First-principles data

hybrid DFT (HSE06) gives a substitutional Se impurity at the S site in tetragonal P2 S6 Zr1 in P42/m (4j, frac. coords. 0.18 0.84 0) a (+2/0) thermodynamic transition level above the valence band edge of 0.11 eV and a (+2/0) thermodynamic transition level below the conduction band edge of 2.39 eV.
r2SCAN with HSE06 band edges predicts that a substitutional Li impurity at the Sr site in Ruddlesden-Popper Sr2SnO4 in I4/mmm has a (0/-1) thermodynamic transition level above the valence band edge of 1.17 eV and a (0/-1) thermodynamic transition level below the conduction band edge of 3.34 eV.
DD-RSH-CAM predicts that a substitutional Cl impurity at the O site in hexagonal B1 Ba1 F1 O3 Zn1 in P-6 has a (+1/0) thermodynamic transition level above the valence band edge of 6.43 eV, a (+1/0) thermodynamic transition level below the conduction band edge of 1.32 eV, a (0/-1) thermodynamic transition level above the valence band edge of 6.56 eV and a (0/-1) thermodynamic transition level below the conduction band edge of 1.19 eV.
r2SCAN with HSE06 band edges gives an O vacancy defect in trigonal Al1 Ge1 O3 in P-31m a (+2/+1) thermodynamic transition level above the valence band edge of 1.35 eV, a (+2/+1) thermodynamic transition level below the conduction band edge of 3.69 eV, a (+1/0) thermodynamic transition level above the valence band edge of 1.73 eV and a (+1/0) thermodynamic transition level below the conduction band edge of 3.31 eV.